DFT results

Ca5Au2N4 in P4/ncc by r2SCAN + SOC -> magnitude of the valence-band spin splitting 0.00 meV, VB spin-splitting coefficient α 0.00 eV Å, conduction band spin-splitting energy 0.00 meV, SOC-induced spin-splitting parameter α (conduction band) 0.00 eV Å
cubic hafnium dioxide in Fm-3m by r2SCAN + SOC -> magnitude of the valence-band spin splitting 0.00 meV, VB spin-splitting coefficient α 0.00 eV Å, conduction band spin-splitting energy 0.00 meV, SOC-induced spin-splitting parameter α (conduction band) 0.00 eV Å
Ca2PF in Pmmn by r2SCAN + SOC -> magnitude of the valence-band spin splitting 0.00 meV, VB spin-splitting coefficient α 0.00 eV Å, conduction band spin-splitting energy 0.00 meV, SOC-induced spin-splitting parameter α (conduction band) 0.00 eV Å
KGe3As3 in Pnma by r2SCAN + SOC -> magnitude of the valence-band spin splitting 0.00 meV, VB spin-splitting coefficient α 0.00 eV Å, conduction band spin-splitting energy 0.00 meV, SOC-induced spin-splitting parameter α (conduction band) 0.00 eV Å
K2PtIn2O6 in C2/m by r2SCAN + SOC -> magnitude of the valence-band spin splitting 0.00 meV, VB spin-splitting coefficient α 0.00 eV Å, conduction band spin-splitting energy 0.00 meV, SOC-induced spin-splitting parameter α (conduction band) 0.00 eV Å
TlAtBr2 in R-3m by r2SCAN + SOC -> magnitude of the valence-band spin splitting 0.00 meV, VB spin-splitting coefficient α 0.00 eV Å, conduction band spin-splitting energy 0.00 meV, SOC-induced spin-splitting parameter α (conduction band) 0.00 eV Å
SiTeS in P21/c by r2SCAN + SOC -> magnitude of the valence-band spin splitting 0.00 meV, VB spin-splitting coefficient α 0.00 eV Å, conduction band spin-splitting energy 0.00 meV, SOC-induced spin-splitting parameter α (conduction band) 0.00 eV Å
C12H12N2O3S in P-1 by r2SCAN + SOC -> magnitude of the valence-band spin splitting 0.00 meV, VB spin-splitting coefficient α 0.00 eV Å, conduction band spin-splitting energy 0.00 meV, SOC-induced spin-splitting parameter α (conduction band) 0.00 eV Å
Mg2IrH7 in R-3m by r2SCAN + SOC -> magnitude of the valence-band spin splitting 0.00 meV, VB spin-splitting coefficient α 0.00 eV Å, conduction band spin-splitting energy 0.00 meV, SOC-induced spin-splitting parameter α (conduction band) 0.00 eV Å
MgTiN2 in R-3m by r2SCAN + SOC -> magnitude of the valence-band spin splitting 0.00 meV, VB spin-splitting coefficient α 0.00 eV Å, conduction band spin-splitting energy 0.00 meV, SOC-induced spin-splitting parameter α (conduction band) 0.00 eV Å
ScAsO3 in R3m by r2SCAN + SOC -> magnitude of the valence-band spin splitting 0.00 meV, conduction band spin-splitting energy 0.00 meV, SOC-induced spin-splitting parameter α (conduction band) 0.09 eV Å
YAg5S4 in Immm by r2SCAN + SOC -> magnitude of the valence-band spin splitting 0.00 meV, VB spin-splitting coefficient α 0.00 eV Å, conduction band spin-splitting energy 0.00 meV, SOC-induced spin-splitting parameter α (conduction band) 0.00 eV Å
Li7TaO6 in R3 by r2SCAN + SOC -> magnitude of the valence-band spin splitting 0.00 meV, conduction band spin-splitting energy 6 meV, SOC-induced spin-splitting parameter α (conduction band) 0.08 eV Å
BaAg2SnSe4 in Ama2 by r2SCAN + SOC -> magnitude of the valence-band spin splitting 0.00 meV, VB spin-splitting coefficient α 0.14 eV Å, conduction band spin-splitting energy 0.00 meV, SOC-induced spin-splitting parameter α (conduction band) 0.05 eV Å
Na2PtH4 in I4/mmm by r2SCAN + SOC -> magnitude of the valence-band spin splitting 0.00 meV, VB spin-splitting coefficient α 0.00 eV Å, conduction band spin-splitting energy 0.00 meV, SOC-induced spin-splitting parameter α (conduction band) 0.00 eV Å
BaAgAuSiTe4 in C2 by r2SCAN + SOC -> magnitude of the valence-band spin splitting 27 meV, conduction band spin-splitting energy 40 meV